DFT results

Within transition-state theory on r²SCAN+rVV10, the reaction [C2H5S]* + Ru(tmm)(CO)3 → [C2H5S]Ru(tmm)(CO)2* + CO (Ru(tmm)(CO)3 = tricarbonyl(trimethylenemethane)ruthenium) at a full inhibitor layer of ethanethiol (bound by EtSH → C2H5S* + ½ H2; 6.1 per nm²) on bare Cu(111) (1.48 nm² cell, gas at 10 Pa) (remark: not checked against measurements; an upper limit; from a constrained structure, not a true saddle; other bonds change too; the true top may be higher; with estimated vibrations) is found to have an Arrhenius E$_{a}$ of the reaction from the adsorbed state at 250 °C of 2.48 eV, a log10 of the prefactor of the reaction from the adsorbed state in s⁻¹ at 250 °C of 13.6, a log10 of the surface reaction rate constant relative to the adsorbed state, k in s⁻¹, T = 250 °C of -10.3 and a log10 of the reaction probability per impingement at T = 250 °C of -25.7.

The reaction MoO2Cl2 → MoO2Cl2* (in which the surface's O-Si bond parts) at a full inhibitor layer of butanethiol (bound by BuSH → C4H9S* + H*; 0.7 per nm²) on dried amorphous SiO$_{2}$ surface exposing strained Si sites (free OH density 1.4 nm⁻²) (1.45 nm² supercell, gas pressure 10 Pa) was studied in transition-state theory on optB88-vdW//r²SCAN+rVV10 (remark: not checked against measurements; an unconfirmed saddle; one patch of a glass that a learned potential made; the slab has a lower form; with estimated vibrations), where its Arrhenius E$_{a}$ of the reaction from the adsorbed state at 400 °C equals 0.15 eV, its log10 of the surface reaction rate constant relative to the adsorbed state, k in s⁻¹, T = 400 °C equals 10.7, its log10(k$_{rev}$/s⁻¹) at 400 °C equals 6.5 and its log10 of forward reaction events per site per second at 400 °C, disregarding the reverse reaction equals 2.9.

The reaction O-H* + MoO2Cl2 → O-MoO2Cl* + HCl at a full inhibitor layer of butanoic acid (bound by nPrCOOH + OH* → C4H7O2* + H2O; 4.5 per nm²) on amorphous Al2O3 with 7.2 OH per nm² (1.11 nm² cell, gas at 10 Pa) was studied in transition-state theory on r²SCAN+rVV10 (remark: not checked against measurements; from a constrained structure, not a true saddle; one patch of a glass that a learned potential made; the constraint may raise the top; the slab has a lower form; the true top may be higher; with estimated vibrations), where its Arrhenius E$_{a}$ of the reaction from the adsorbed state at 400 °C equals 2.17 eV, its log10 of the prefactor of the reaction from the adsorbed state in s⁻¹ at 400 °C equals 12.4, its log10 of the surface reaction rate constant relative to the adsorbed state, k in s⁻¹, T = 400 °C equals -3.9 and its log10 of the reaction probability per impingement at T = 400 °C equals -17.8.

Within transition-state theory on r²SCAN+rVV10, the reaction Ru(chd)(CO)3 → Ru(chd)(CO)2* + CO* (Ru(chd)(CO)3 = tricarbonyl(1,3-cyclohexadiene)ruthenium) at a full inhibitor layer of butanethiol (bound by BuSH → C4H9S* + ½ H2; 5.6 per nm²), less one molecule per cell, on clean TiN(100) surface (1.78 nm² supercell, gas pressure 10 Pa) (remark: not checked against measurements; an upper limit; from a constrained structure, not a true saddle; the inhibitors move aside, over an unknown barrier; the reference layer relaxed to a lower form; the true top may be higher; with estimated vibrations) is found to have an Arrhenius E$_{a}$ of the reaction from the adsorbed state at 250 °C of 2.29 eV, a log10 of the prefactor of the reaction from the adsorbed state in s⁻¹ at 250 °C of 11.3, a log10 of the surface reaction rate constant relative to the adsorbed state, k in s⁻¹, T = 250 °C of -10.7 and a log10 of the reaction probability per impingement at T = 250 °C of -25.2.

Within transition-state theory on rev-vdW-DF2//r²SCAN+rVV10, the reaction N-H* + Ru(C6H6)(chd) → N-Ru(C6H6)(chd·H)* (Ru(C6H6)(chd) = (benzene)(1,3-cyclohexadiene)ruthenium) at a full inhibitor layer of acetic acid (bound by AcOH + NH2* → C2H3O2* + NH3; 4.3 per nm²), less one molecule per cell, on amorphous Si$_{3}$N$_{4}$ with 4.3 NH$_{2}$ and 4.3 NH per 100 Å² of surface (1.16 nm² supercell, gas pressure 10 Pa) (remark: not checked against measurements; a spectator ligand has slipped on or left its metal; its edge-sharing tetrahedra may be unusually reactive; one patch of a glass that a learned potential made; the slab has a lower form; with estimated vibrations) is found to have an Arrhenius E$_{a}$ of the reaction from the adsorbed state at 250 °C of 1.96 eV, a log10 of the surface reaction rate constant relative to the adsorbed state, k in s⁻¹, T = 250 °C of -5.6, a log10(k$_{rev}$/s⁻¹) at 250 °C of 7.6 and a log10 of forward reaction events per site per second at 250 °C, disregarding the reverse reaction of -13.5.

The reaction [C6H5N]H* + HfCp2Me2 → [C6H5N]Hf(C5H5)2Me* + CH4 (HfCp2Me2 = bis(cyclopentadienyl)dimethylhafnium) at a full inhibitor layer of aniline (bound by aniline → C6H6N* + ½ H2; 2.0 per nm²) on clean W(110) (1.48 nm² supercell, gas pressure 10 Pa) was studied in transition-state theory on optB88-vdW//r²SCAN+rVV10 (remark: not checked against measurements; with estimated vibrations), where its Arrhenius E$_{a}$ of the reaction from the adsorbed state at 250 °C equals 0.64 eV, its log10 of the surface reaction rate constant relative to the adsorbed state, k in s⁻¹, T = 250 °C equals 3.8, its log10(k$_{rev}$/s⁻¹) at 250 °C equals -6.8, its common logarithm of k$_{des}$ in s⁻¹ for the volatile product at 250 °C equals 11.7 and its log10 of the reaction probability per impingement at T = 250 °C equals -5.2.

The reaction HfCl4 → HfCl3* + Cl* at a full inhibitor layer of butanethiol (bound by BuSH → C4H9S* + ½ H2; 5.7 per nm²), less one molecule per cell, on clean Ru(0001) (1.57 nm² supercell, gas pressure 10 Pa) was studied in transition-state theory on rev-vdW-DF2//r²SCAN+rVV10 (remark: not checked against measurements; from a constrained structure, not a true saddle; the top may be a constrained point on the way into the layer; with estimated vibrations), where its Arrhenius E$_{a}$ of the reaction from the adsorbed state at 250 °C equals 0.77 eV, its log10 of the surface reaction rate constant relative to the adsorbed state, k in s⁻¹, T = 250 °C equals 4.7, its log10(k$_{rev}$/s⁻¹) at 250 °C equals 1.3 and its log10 of forward reaction events per site per second at 250 °C, disregarding the reverse reaction equals -5.2.

The reaction O-H* + RuCp2 → O-Ru(C5H5)* + CpH (RuCp2 = bis(cyclopentadienyl)ruthenium) on amorphous HfO$_{2}$ with 6.7 OH per 100 Å² of surface (1.19 nm² supercell, gas pressure 10 Pa) was studied in transition-state theory on ωB97M-V//r²SCAN+rVV10 (remark: r2SCAN+rVV10 missed its lab check on sticking probabilities; one patch of a glass that a learned potential made), where its Arrhenius E$_{a}$ of the reaction from the adsorbed state at 250 °C equals 2.42 eV, its log10 of the surface reaction rate constant relative to the adsorbed state, k in s⁻¹, T = 250 °C equals -11.5, its log10(k$_{rev}$/s⁻¹) at 250 °C equals 6.9 and its log10 of the reaction probability per impingement at T = 250 °C equals -17.8.